formula & symmetry & functional & HSE06+D4 adsorption energy of hydrogen [eV] & adsorption energy E$_{ads}$ of OH calculated using HSE06 with the D4 dispersion correction [eV] & E$_{ads}$(H) − E$_{ads}$(OH) (HSE06+D4) [eV] \\
\hline
Zr$_{27}$Pd$_8$N$_{24}$(0001) & R32 & the study of adsorption in HSE06+D4 (starting from r²SCAN's structures) & -0.40 & 1.03 & -1.43 \\